Simulation summary

- (1 1 0) SnCoTcTi surface (space group F-43m), 6.5 Å film: DFT-PBEsol calculated bandgap 0.00 eV
- SrBa2Sb2 (space group P-3m1): SevenNet-0 (machine-learned potential) lowest zone-centre optic mode frequency (negative when imaginary) 45.80 cm^-1
- Sr2Te3Se3 (space group Cm): mTASK median optical excitation energy 4.036 eV
- ZnWO4 (space group P2/c), Si substituting for Zn, 1 in 4: r2SCAN+rVV10 substitution energy E_sub 0.29 eV
- FeLiSiO4 (space group Pc), neutral O vacancy (V_O) (site 2 of 4), 28-atom cell: r2SCAN+rVV10 total spin magnetic moment of the cell 20 μ_B, largest local spin magnetic moment μ_spin 3.891 μ_B
- V2CrGaO6 (space group R3), Ni substituting for V (site 1 of 2), 1 in 8: DFT-HSE06 calculated E_LUMO − E_HOMO 0.000 eV, total spin magnetic moment of the cell 3 μ_B, largest local spin magnetic moment μ_spin 2.813 μ_B
- Ti5NbC6 (space group P-3m1), neutral C vacancy (V_C) (site 1 of 3), 48-atom cell: DFT-HSE06 electronic density of states near the Fermi level (within about 0.4 eV) 0.198 states/eV per atom
- (0 1 0) Sc6Te3SeS2 surface (space group C2/m), 5.8 Å film: DFT-HSE06 calculated bandgap 0.00 eV
- Ag5Au (space group P4/mmm): DFT-r2SCAN electronic density of states near the Fermi level (within about 0.2 eV) 0.245 states/eV per atom
- AlGaAg2O4 (space group I-4), Ga-site Zn (Zn_Ga), 1 in 4: DFT-PBEsol total spin magnetic moment of the cell 1 μ_B, largest local spin magnetic moment μ_spin 0.083 μ_B
- NiCrCaP2 (space group F222): DFT-r2SCAN unit-cell edge length a 5.382 Å, lattice parameter b 5.384 Å, cell length c 10.83 Å, density 4.502 g/cm³, mean nearest-neighbor separation 2.409 Å, average distance from Ca to its 22 nearest neighbors 3.375 Å
- Al3Pt4La2Si (space group P-4m2), neutral La vacancy (V_La), 30-atom cell, from the pure elements: DFT-HSE06 (remark: doubtful: it includes the strain energy of another functional's geometry) E_f 4.61 eV
- W5Ti3 (space group C2/m), neutral interstitial C atom (C_i), 24-atom cell: DFT-PBEsol electronic density of states near the Fermi level (within about 0.4 eV) 0.831 states/eV per atom
- GeTe (space group P212121), sheet, 1 layer: DFT-HSE06 ionization potential 5.07 eV
- (0 1 0) Hf2Se3 surface (space group C2/c), 11.1 Å film: DFT-HSE06 calculated bandgap 0.00 eV
- PdBi2 (space group Pa-3): SCAN electronic density of states near the Fermi level (within about 0.4 eV) 0.431 states/eV per atom